Simulation summary

An Ag atom occupying a Ge lattice site (AgGe) in pyrite-type GeN2 (1 in 16) was studied in DFT (LDA), where its total magnetic moment per cell equals 1 μB and its maximum local spin moment equals 0.281 μB. pyrite-type SiN2 was studied in HSEsol, where its calculated minimum direct energy gap equals 7.357 eV and its optical transition energy (median) equals 12.32 eV. A C atom occupying a Ge lattice site (CGe) in monoclinic GeSi5 (P2, no. 3) (1 in 8) was studied in AM05 (remark: doubtful: it includes the strain energy of another functional's geometry), where its energy of substitution equals 1.22 eV. Within DFT (r2SCAN), the (001) surface of Fe5C2 (C2/c) (9.7 Å film) is found to have a mean density of states in a window of roughly ±0.2 eV centred on EF of 0.484 states/eV per atom, a DOS spin polarization near EF of -33.34 % and a maximum local spin moment of 2.926 μB. Within DFT (r2SCAN), orthorhombic ScAsSe (001) (Pnma, no. 62) (9.0 Å film) is found to have a valence band maximum below the vacuum level of 4.96 eV. A Cl atom occupying a Se lattice site (ClSe) (site 1 of 3) in orthorhombic ordered Cd0.6Hg0.4Se (Imm2, no. 44) (20% Cl) was studied in DFT (r2SCAN), where its a equals 4.363 Å, its lattice constant b equals 22.07 Å, its lattice parameter c equals 6.281 Å, its mean distance between the dopant and its 4 nearest neighbours equals 2.854 Å and its ΔV/V (per-atom volumes) equals 3.806 %. Within DFT (r2SCAN), hexagonal ordered Ba0.5Sr0.5Pt4B (P6/mmm, no. 191) is found to have an a of 5.605 Å and a lattice parameter c of 7.498 Å. Within DFT (r2SCAN), the (100) surface of SrRh2As2 (I4/mmm) (8.1 Å film) is found to have a ⟨dNN⟩ of 2.567 Å, a slab thickness between the outermost nuclei of 6.639 Å and a shortest interatomic distance of 2.358 Å. A Ta atom occupying a Zr lattice site (TaZr) (site 3 of 3) in orthorhombic HfZr5In6 (Immm, no. 71) (1 in 15) was studied in DFT (r2SCAN), where its a equals 4.416 Å, its lattice constant b equals 8.887 Å, its lattice parameter c equals 13.26 Å, its mean distance between the dopant and its 12 nearest neighbours equals 3.091 Å and its ΔV/V (per-atom volumes) equals -0.740 %. A Mg atom occupying a Si lattice site (MgSi) in hexagonal SiO2 (silica) (P6322, no. 182) (1 in 12) was studied in DFT (r2SCAN), where its total magnetic moment per cell equals 2 μB and its maximum local spin moment equals 0.379 μB. Within DFT (r2SCAN), trigonal BaIrAlO6 (11-20) (P312, no. 149) (5.1 Å film) is found to have a surface energy of 0.62 J/m2. monoclinic ordered Cd0.375Hg0.625Te (Cm, no. 8) was studied in DFT (r2SCAN), where its a equals 30.41 Å, its lattice constant b equals 4.654 Å and its lattice parameter c equals 8.038 Å.